Calculations on Hf<sub>2</sub>Pt<sub>3</sub> intermetallic (space group I4/mmm, no. 139) with PET-OMAD-S (machine-learned potential) yield an E<sub>form</sub> of -1.10 eV/atom.
Calculations on Fe<sub>3</sub>Ni<sub>4</sub>Pd intermetallic (space group Cmmm, no. 65) with PET-OMat-S (machine-learned potential) yield an E<sub>form</sub> of -0.05 eV/atom.
With r2SCAN+D3(BJ), we obtain for Ca2Ti2S5O (space group Fmm2) (remark: doubtful: it includes the strain energy of another functional's geometry) an E<sub>form</sub> of -2.06 eV/atom.
With PET-OMat-S (machine-learned potential), we obtain for ScZrSnC (space group P63mc) an E<sub>form</sub> of -0.78 eV/atom.
With r2SCAN+SOC, we obtain for Ca<sub>3</sub>ZnAl<sub>3</sub>Sn<sub>2</sub> intermetallic (space group P-62m, no. 189) (remark: doubtful: it includes the strain energy of another functional's geometry) an E<sub>form</sub> of -0.46 eV/atom.
Calculations on IrRh<sub>6</sub>Co<sub>7</sub> intermetallic (space group P3m1, no. 156) with DFT-LDA (remark: doubtful: it includes the strain energy of another functional's geometry) yield an E<sub>form</sub> of 0.10 eV/atom.
Calculations on Hf<sub>4</sub>MoPd<sub>3</sub> intermetallic (space group P4/mmm, no. 123) with DFT (PBEsol) yield an E<sub>form</sub> of -0.52 eV/atom.
Calculations on ZnAl intermetallic (space group P4/mmm, no. 123) with DFT-LDA (remark: doubtful: it includes the strain energy of another functional's geometry) yield an E<sub>form</sub> of 0.03 eV/atom.
With DFT (PBEsol), we obtain for Sc<sub>6</sub>Se<sub>2</sub>Te<sub>3</sub>S (space group C2, no. 5) an E<sub>form</sub> of -1.48 eV/atom.
Calculations on the technetium phosphide TcP<sub>3</sub> (space group Pnma, no. 62) with DFT (PBEsol) yield an E<sub>form</sub> of -0.54 eV/atom.
Calculations on the lanthanum rhodium cobalt arsenide LaRhCoAs<sub>2</sub> (space group P4/nmm, no. 129) with DFT (PBEsol) yield an E<sub>form</sub> of -0.95 eV/atom.
Calculations on NbSn<sub>2</sub> intermetallic (space group I4/mmm, no. 139) with AM05 (remark: doubtful: it includes the strain energy of another functional's geometry) yield an E<sub>form</sub> of -0.13 eV/atom.
With HSE06 hybrid DFT, we obtain for CaZn (space group R-3m) (remark: doubtful: it includes the strain energy of another functional's geometry) an E<sub>form</sub> of -0.16 eV/atom.
With SOGGA, we obtain for LaAg4 (space group Cmcm) an E<sub>form</sub> of -0.07 eV/atom.
With r2SCAN meta-GGA, we obtain for Ag<sub>3</sub>TeS<sub>3</sub> (space group P2<sub>1</sub>/m, no. 11) an E<sub>form</sub> of -0.03 eV/atom.
With WC, we obtain for Mg<sub>2</sub>ZnCdS<sub>3</sub>Se (space group P4/mmm, no. 123) an E<sub>form</sub> of -0.94 eV/atom.
Calculations on the radium strontium fluoride RaSr<sub>2</sub>F<sub>6</sub> (space group I4/mmm, no. 139) with PET-MAD-S 1.6+D3(BJ) (machine-learned potential) yield an E<sub>form</sub> of -4.23 eV/atom.
Calculations on NiCuAl<sub>4</sub> intermetallic (space group P-3m1, no. 164) with MACE-MPA-0 (machine-learned potential) yield an E<sub>form</sub> of -0.20 eV/atom.
With r2SCAN+rVV10, we obtain for La2Ni3AlGe4 (space group P-4m2) an E<sub>form</sub> of -0.73 eV/atom.
With r2SCAN+SOC, we obtain for RbKNaSb (space group P-3m1) (remark: doubtful: it includes the strain energy of another functional's geometry) an E<sub>form</sub> of -0.57 eV/atom.
With revTPSS, we obtain for the titanium silicide Ti<sub>3</sub>Si (space group Pm-3n, no. 223) (remark: doubtful: it includes the strain energy of another functional's geometry) an E<sub>form</sub> of -0.51 eV/atom.
With r2SCAN meta-GGA, we obtain for Pd<sub>3</sub>AuZn<sub>4</sub> intermetallic (space group P4/mmm, no. 123) an E<sub>form</sub> of -0.50 eV/atom.
With PET-OMAD-S+D3(BJ) (machine-learned potential), we obtain for ordered CdS<sub>0.6</sub>Se<sub>0.4</sub> (space group Imm2, no. 44) an E<sub>form</sub> of -0.59 eV/atom.
With r2SCAN meta-GGA, we obtain for CdHg2Zn2Se5 (space group I-4m2) an E<sub>form</sub> of -0.57 eV/atom.
With rev-vdW-DF2, we obtain for Ta<sub>2</sub>WTeS<sub>5</sub> (space group Cm, no. 8) an E<sub>form</sub> of -0.91 eV/atom.
Calculations on BaSrSnTiO<sub>6</sub> (space group F-43m, no. 216) with MACE-MPA-0 (machine-learned potential) yield an E<sub>form</sub> of -2.79 eV/atom.
With rSCAN, we obtain for TlCdF2Cl (space group P4mm) (remark: doubtful: it includes the strain energy of another functional's geometry) an E<sub>form</sub> of -1.92 eV/atom.
Calculations on the vanadium tin sulfide VSnS<sub>4</sub> (space group Imma, no. 74) with TM (remark: doubtful: it includes the strain energy of another functional's geometry) yield an E<sub>form</sub> of -0.68 eV/atom.
Calculations on Ir<sub>8</sub>Cu<sub>2</sub>Al<sub>5</sub>Ga intermetallic (space group Amm2, no. 38) with PET-OMAD-S (machine-learned potential) yield an E<sub>form</sub> of -0.60 eV/atom.
With rev-vdW-DF2, we obtain for BiSb<sub>5</sub>Se<sub>4</sub>S<sub>2</sub>Te<sub>3</sub> (space group P1, no. 1) an E<sub>form</sub> of -0.22 eV/atom.
Calculations on ScTiNi<sub>4</sub>AlGa (space group Imm2, no. 44) with DFT (PBEsol) yield an E<sub>form</sub> of -0.57 eV/atom.
With DFT (PBEsol), we obtain for Fe<sub>8</sub>Co intermetallic (space group I4/mmm, no. 139) an E<sub>form</sub> of 0.00 eV/atom.